* hexagonal TaNbN2(11-20) (P-6m2, no. 187), 7.3 Å film: GGA-PBEsol work function 4.3 eV
* rock-salt ScAs(001) (Fm-3m, no. 225), 13.5 Å film: r²SCAN work function 4.3 eV
* MgZn2O3, (10-10) thin film, about 10 Å thick ({211} on the underlying cubic axes), with Cd for the outermost Zn: HSE06+D3(BJ) work function 5.4 eV
* monoclinic PtSeTe(001) (P2_1/m, no. 11), 13.6 Å film: HSE work function 5.0 eV
* hexagonal TaW2MoN4(11-20) (P-6m2, no. 187), 4.3 Å film: HSEsol+SOC work function 4.2 eV
* Ca2NiCuSn4 (Amm2), (110) surface, 7.8 Å film: GGA-PBEsol work function 3.9 eV
* orthorhombic HfSe5 (Cmcm, no. 63), 2D sheet, 1 layer: LDA work function 5.3 eV
* tetragonal SrMgPdSi2(100) (I-4m2, no. 119), 8.5 Å film: r²SCAN work function 3.5 eV
* tetragonal Ti4Mo(100) (I4/m, no. 87), 3.6 Å film: r²SCAN+rVV10 work function 3.7 eV
* tetragonal Ni5Ga2Si(100) (I4/mmm, no. 139), 9.1 Å film: HSE work function 4.8 eV
* orthorhombic La2AlSi(010) (Amm2, no. 38), 4.5 Å film: HSE work function 2.9 eV
* Ti6RhNi5 (C2/m), (100) surface, 12.7 Å film: GGA-PBEsol work function 4.0 eV
* tetragonal CaFeSn3(100) (I4mm, no. 107), 9.4 Å film: SCAN+rVV10 (remark: doubtful: the cells may differ in a second way, such as a distortion that only some of them made, so their differences needn't come from the stated change) work function 4.1 eV
* tetragonal NbIr2Cu(100) (I4/mmm, no. 139), 7.9 Å film: vdW-DF3-opt1 work function 4.9 eV
* tetragonal TiTaWAl(110) (P4mm, no. 99), 11.5 Å film: r²SCAN work function 4.8 eV
* monoclinic Ni5As(110) (C2/m, no. 12), 4.1 Å film: LDA (remark: doubtful) work function 5.1 eV
* monoclinic CuAu2Te4(110) (C2/m, no. 12), 7.9 Å film: GGA-PBEsol work function 4.9 eV
* Mg4ZnGa, (110) thin film, about 12 Å thick, with Si for the outermost Ga: HSE12 (remark: doubtful) work function 3.8 eV
* tetragonal BaPd2Sb2(100) (P4/nmm, no. 129), 9.4 Å film: r²SCAN+SOC work function 3.8 eV
* HfMoSn3Se10 (Cm), sheet, 2 layers: rev-vdW-DF2 work function 5.8 eV
* hexagonal SrZn2(10-10) (P6_3/mmc, no. 194), 10.0 Å film: r²SCAN work function 2.4 eV
* trigonal ScAu2Zn2Ga(11-20) (P-3m1, no. 164), 4.5 Å film: r²SCAN work function 4.2 eV
* TiW3 (Immm), (010) surface, 4.4 Å film: LDA work function 4.8 eV
* trigonal RhAuSn2(11-20) (P-3m1, no. 164), 10.4 Å film: HSE work function 4.6 eV